Calculated properties

With DFT (r2SCAN), we obtain for HgZnI4 (I41cd) a volume of 41.7 Å³/atom.

With DFT (r2SCAN), we obtain for MgZrH4 (P4/mmm) a density of 3.75 g/cm³, an energy above competing phases of 52 meV/atom, a cohesive energy of 3.20 eV/atom and a states at Fermi level of 0.19 per eV per atom.

With r²SCAN+rVV10, we obtain for the alpha-NF3 (210) surface a surface energy of 0.08 J/m2.

Calculations on ScRu4Si3 (R-3m, no. 166) with DFT (r2SCAN) yield a volume of 13.1 Å³/atom.

With Boltzmann equation in r²SCAN+U, we obtain for Ni6PtO8 (Fm-3m, no. 225) (temperature: 300) (remark: without scattering by spins) a mean lattice thermal conductivity in r2SCAN+U at 300 K of 17.3 W/(m K), a lattice thermal conductivity in its worst direction at 300 K by the Boltzmann equation in r2SCAN+U of 17.28 W/(m K) and a ratio of the best direction's lattice thermal conductivity to the worst's at 300 K by the Boltzmann equation in r2SCAN+U of 1.00.

Calculations on the (1-11) surface of MgNi3O7 (P-1) (no spin) with DFT (r2SCAN) (remark: may be polar) yield a surface energy of 1.10 J/m2.

Calculations on Tl2Si2O5 (Pbcn, no. 60) (start: r²SCAN, carriers: holes) with G₀W₀@r²SCAN yield a hole mass by G0W0, in the lightest direction of 0.63 mₑ, a hole mass by G0W0, in the heaviest direction of 4.46 mₑ, an assured density-of-states mass of the holes by G0W0 of 1.18 mₑ, a complexity factor of the holes by G0W0 of 1.3 and an assured complexity factor of the holes by G0W0 of 1.3.

Calculations on Co4Be17Al3 (P-4m2, no. 115) with DFT (r2SCAN) yield a shear modulus of 158 GPa and a Young's modulus of 356 GPa.

With hybrid DFT (HSE06), we obtain for Y3AgCuAuTe6 (P3) a volume of 30.4 Å³/atom.

With DFT (r2SCAN), we obtain for Y2Mn3Fe (R-3m, no. 166) a volume of 19.4 Å³/atom.

With DFT (r2SCAN), we obtain for CaMg3(CO3)4 (R32) (temperature: 300) a lattice thermal conductivity in its best direction at 300 K by the Boltzmann equation in r2SCAN of 3.10 W/(m K), a mean lattice thermal conductivity with one isotope of each element at 300 K by the Boltzmann equation in r2SCAN of 3.13 W/(m K), a share of the heat-carrying phonons' scattering that is by four-phonon collisions at 300 K by the Boltzmann equation in r2SCAN of 39.0 %, a free path beyond which half of the heat is carried at 300 K by the Boltzmann equation in r2SCAN of 5.1 nm, a lattice thermal conductivity along a at 300 K by the Boltzmann equation in r2SCAN of 3.10 W/(m K) and a lattice thermal conductivity along b at 300 K by the Boltzmann equation in r2SCAN of 3.10 W/(m K).

Calculations on TlSe-type TlInS2 (temperature: 300, bands: hse06, carriers: electrons, doping: 19) with perturbation theory (r²SCAN) yield an electronic permittivity, as AMSET was given it of 7.1.

Calculations on BiTe (R-3m, no. 166) with r²SCAN+rVV10 yield a bulk modulus of 51 GPa.

Calculations on Y3C12Se2 (P-3m1, no. 164) with phonons alone in PBEsol, at 300 K yield a mean free path of electrons at 300 K of 6.5 nm.

Calculations on LiNi2Al4 (R-3m, no. 166) with DFT (PBEsol) yield a calculated band gap of 0.00 eV.

Calculations on Ti4N4F (I4/mmm) with DFT (r2SCAN) yield a density of 4.89 g/cm³, an energy above competing phases of 4 meV/atom, a cohesive energy of 6.46 eV/atom and a states at Fermi level of 0.30 per eV per atom.

With DFT (r2SCAN), we obtain for ZrSnO4 (Cmmm, no. 65) (temperature: 300) a lattice thermal conductivity along c at 300 K by the Boltzmann equation in r2SCAN of 39.33 W/(m K).

With Boltzmann equation in PET-MAD, on a structure that the potential relaxed and DFT didn't, we obtain for Sr3B2O6 (R-3c, no. 167) (temperature: 300) a mean lattice thermal conductivity at 300 K by the Boltzmann equation in a learned potential of 1.15 W/(m K), a lattice thermal conductivity in its best direction at 300 K by the Boltzmann equation in a learned potential of 1.21 W/(m K), a lattice thermal conductivity in its worst direction at 300 K by the Boltzmann equation in a learned potential of 1.02 W/(m K), a ratio of the best direction's lattice thermal conductivity to the worst's at 300 K by the Boltzmann equation in a learned potential of 1.19, a mean lattice thermal conductivity with one isotope of each element at 300 K by the Boltzmann equation in a learned potential of 1.20 W/(m K) and a mean width of the phonons, as a share of their frequency, at 300 K by the Boltzmann equation in a learned potential of 6.02 %.

With DFT (r2SCAN), we obtain for Fe2Ni (P-3m1, no. 164) a shear modulus of 61 GPa and a Young's modulus of 166 GPa.

With DFT (r2SCAN), we obtain for the RuSb2O6 (211) surface (P4_2/mnm, no. 136) an ionization energy of 5.42 eV.

Calculations on HfGeI6 (R3, no. 146) with hybrid DFT (HSE06) yield a calculated band gap of 2.83 eV.

Calculations on Y3Au3Sb4 (I-43d, no. 220) (temperature: 600, bands: hse06, carriers: holes, doping: 19) with phonons at Γ and the response to a field (r²SCAN+rVV10) yield a static permittivity, as AMSET was given it of 29.7 and a polar phonon's effective energy of 15 meV.

With hybrid DFT (HSE06), we obtain for Li2SrSiTe2Se2 (Fmm2, no. 42) a calculated band gap of 2.00 eV.

Calculations on CuBe2AlS4 (I-4, no. 82) with DFT (r2SCAN) yield a density of 3.02 g/cm³, an energy above competing phases of 17 meV/atom and a cohesive energy of 4.44 eV/atom.